{"compound": "4H-silicon carbide", "system": "N_i center, 4H polytype, charge +2, spin 1/2, about Cs symmetry, nucleus: C with 4 Si at 1.84 to 1.90 Å, 2.73 Å from the atom with the most spin, mean of 2 alike", "method": "r²SCAN on HSE06 geometries", "remark": "in a test radical the isotropic part was over 25% off the all-electron value", "isotropic ¹³C hyperfine coupling a [MHz]": 9.40, "axial ¹³C hyperfine coupling b (A∥ = a + 2b) [MHz]": 3.10}
{"compound": "C", "space_group": "Fd-3m", "system": "interstitial C next to interstitial H, charge 0, spin 1/2, about Cs symmetry, nucleus: C with 4 C at 1.42 to 1.61 Å, 1.42 Å from the atom with the most spin", "method": "DD-PBE0 on HSE06 geometries", "isotropic ¹³C hyperfine coupling a [MHz]": -24.4, "axial ¹³C hyperfine coupling b (A∥ = a + 2b) [MHz]": -1.44, "net spin on the atom (in its Voronoi cell) [electrons]": -0.001}